Simulation summary

| compound | case | method | ΔEf [eV] |
|---|---|---|---|
| cubic Laves phase Ni2Yb | neutral Ni antisite on the Yb site, 24-site supercell, μ_Yb at the Yb-rich limit | PET-OMat-S (machine-learned potential) | 1.80 |